Calculated properties

Formula	Space group	System	Theory	Remark	Result	expt.
TiCrSb2	#164	-	DFT (LDA)	doubtful: it includes the strain energy of another functional's geometry	formation energy -0.14 eV/atom	-
In2AlGaO6	#146	-	MACE-MPA-0 (machine-learned potential)	-	bulk modulus 168 GPa	-
A15 trivanadium silicide	-	-	SCAN	-	density of states within about 0.4 eV of the Fermi level 1.188 states/eV per atom	-
TiCo2Hg	#225	-	DFT-PBE	-	mean Fermi velocity 2.765 10⁵ m/s	-
InAl3As4	Amm2	neutral As vacancy (next to 4 Al), 32-atom cell, from the pure elements	MACE-MPA-0 (machine-learned potential)	-	formation energy 3.73 eV	-
ordered Sb2Se0.5S2.5	#8	two-dimensional (2D) nanosheet, 3 layers	PBE+D3(BJ)	doubtful	electron affinity 4.88 eV	-
Bi2InSbTe6	#6	two-dimensional (2D) nanosheet, 2 layers	PBE+D3	doubtful	ionization potential 5.07 eV	-
CdSnSb2	-	(11-20) thin film, about 7 Å thick (on the ordered crystal's own axes), with As for the outermost Sb	DFT-PBE	-	work function 4.77 eV	-
Bi3SbS2Te4(010)	#8	8.5 Å film	DFT (LDA)	-	mean distance to the nearest neighbour 2.707 Å; distance between the film's outermost nuclei 6.743 Å; shortest distance between two atoms 2.462 Å	-
ZnGePAs	#160	substitutional Al impurity at the Zn site, 1 in 7	DFT-PBE	-	substitution energy -0.58 eV	-
Fe7Co	Im-3m	Ni substituting for Co, 1 in 4	DFT-PBE	-	substitution energy 0.24 eV	-
KNa3Ga6	I4mm	-	PET-MAD-S 1.6 (machine-learned potential)	doubtful: the cell and its end members may not have kept one structure	energy of mixing from K2Ga3 and Na2Ga3 in the I4/mmm structure 9.415 meV/atom	-
ordered Si0.5Ge0.25Sn0.25(11-20)	#156	6.1 Å film, hydrogen-capped	DFT (LDA)	doubtful: it includes the strain energy of another functional's geometry	surface energy relative to the bulk and H2 molecules 0.079 J/m²	-
Li2La2Si2Ge	#36	-	PET-MAD-S 1.6 (machine-learned potential)	-	transverse speed of sound in a polycrystal 2.926 km/s; elastic Debye temperature 347.6 K	-
SnSi7C6Ge2	#6	neutral C monovacancy (site 5 of 6), 32-atom cell, from the pure elements	PET-OMAD-S (machine-learned potential)	-	formation energy 2.39 eV	-
γ-nickel(001)	-	5.2 Å film	WC	doubtful: it includes the strain energy of another functional's geometry	surface energy 2.62 J/m2	Ni (Fm-3m): mean surface energy = 2.385 J/m² (high temperature, printed temperature unit doubtful)